Calculated properties

compound	system	functional	remark	ΔH_298K for the reaction [eV]
the reaction MoCl5(g) + 5/6 B2H6(g) → Mo(s) + 5/3 BCl3(g) + 5/2 H2(g)	-	ωB97M-V with measured sublimation enthalpies	this method missed its lab check	-3.50
the reaction TiF4(g) + 12 SiH2Cl2(g) → TiSi2(s) + 8 SiHCl3(g) + 2 SiF2(g) + 8 H2(g)	-	CCSD(T) with measured sublimation enthalpies and rev-vdW-DF2's formation energy of the solid	-	0.34
the reaction RhCl(CO)2(g) + 1/6 Al(CH3)3(g) → Rh(s) + 1/6 AlCl3(g) + 1/2 CH3Cl(g) + 2 CO(g)	-	CCSD(T) with measured sublimation enthalpies	-	-0.81
reaction NbH3Cp2(g) + 8 SiH3Cl(g) → NbSi2(s) + 2 cyclo[CH(SiH3)CHCHCHCH](g) + 4 SiCl2(g) + 21/2 H2(g)	-	ωB97M(2) with measured sublimation enthalpies and rev-vdW-DF2's formation energy of the solid	the same calculation in ωB97M-V missed its lab check	4.97
the reaction IrCl(CO)3(g) + Al(CH3)2Cl(g) + 1/2 H2(g) → Ir(s) + Al(CH3)Cl2(g) + 3 CO(g) + CH4(g)	-	ωB97M-V with measured sublimation enthalpies	this method missed its lab check	-0.56
reaction Ru(cymene)(chd)(g) + CH3OH(g) + 33/2 O2(g) → Ru(s) + 17 CO2(g) + 13 H2(g)	chd: 1,3-cyclohexadiene, cymene: p-cymene	CCSD(T) with measured sublimation enthalpies	-	-68.76
reaction Ni(dmap)2(g) + 3 SiH2Cl2(g) → NiSi2(s) + CH3N(CH3)CH2C(CH3)O(g) + CH3NCH2(g) + SiCl2(g) + 3/2 C2H2(g) + 5/2 H2(g) + 4 HCl(g) + H2O(g)	dmap: 1-dimethylamino-2-propoxide	ωB97M-V with measured sublimation enthalpies and rev-vdW-DF2's formation energy of the solid	this method missed its lab check	7.96
reaction 2 Ni(dmap)2(g) + 2 SiCl4(g) → Ni2Si(s) + 2 CH3N(CH3)CH2C(CH3)O(g) + 2 CH3NCH2(g) + SiCl2(g) + 3 C2H2(g) + 6 HCl(g) + 2 H2O(g)	dmap: 1-dimethylamino-2-propoxide	ωB97M(2) with measured sublimation enthalpies and rev-vdW-DF2's formation energy of the solid	the same calculation in ωB97M-V missed its lab check	15.59
reaction of gaseous Ru(CO)<sub>4</sub> with 6 Al(CH<sub>3</sub>)<sub>3</sub>(g) to give solid RuAl<sub>6</sub>, 4 CO(g) and 18 CH<sub>3</sub>(g)	-	CCSD(T) with measured sublimation enthalpies and rev-vdW-DF2's formation energy of the solid	-	28.76
reaction TiBr4(g) + 7/3 Al(CH3)3(g) + 7/2 H2(g) → TiAl(s) + 4/3 AlBr3(g) + 7 CH4(g)	-	ωB97M(2) with measured sublimation enthalpies and rev-vdW-DF2's formation energy of the solid	the same calculation in ωB97M-V missed its lab check	-4.69
reaction Ta(CH3)3Cl2(g) + H2(g) → Ta(s) + 3 CH3(g) + 2 HCl(g)	-	ωB97M(2) with measured sublimation enthalpies	the same calculation in ωB97M-V missed its lab check	6.21
the reaction Co(acac)3(g) + 3 Al(CH3)2Cl(g) → CoAl(s) + 1/2 AlCl3(g) + 3/2 AlCl(g) + 21/4 C2H4(g) + 6 CO(g) + 9/2 CH4(g)	acac: acetylacetonate	ωB97M-V with measured sublimation enthalpies and rev-vdW-DF2's formation energy of the solid	this method missed its lab check	7.38
the reaction 14 Al(CH3)2Cl(g) + TiI4(g) → Al3Ti(s) + 7 Al(CH3)Cl2(g) + 4 AlI(g) + 21 CH3(g)	-	CCSD(T) with measured sublimation enthalpies and rev-vdW-DF2's formation energy of the solid	-	41.34
the reaction W(CO)6(g) + Si2H6(g) → WSi2(s) + 6 CO(g) + 3 H2(g)	-	ωB97M(2) with measured sublimation enthalpies and rev-vdW-DF2's formation energy of the solid	the same calculation in ωB97M-V missed its lab check	1.89
reaction PtCl2(CO)2(g) + 2/3 Si3H8(g) → PtSi(s) + SiCl2(g) + 2 CO(g) + 8/3 H2(g)	-	ωB97M-V with measured sublimation enthalpies and rev-vdW-DF2's formation energy of the solid	this method missed its lab check	-1.92
reaction 2 Ta(CH3)3Cl2(g) + 26/7 [AlH(CH3)2]2(g) → Ta2Al(s) + 17/7 Al(CH3)3(g) + 43/14 Al(CH3)2Cl(g) + 13/14 AlH(CH3)Cl(g) + 13/2 CH4(g)	-	ωB97M(2) with measured sublimation enthalpies and rev-vdW-DF2's formation energy of the solid	the same calculation in ωB97M-V missed its lab check	-4.67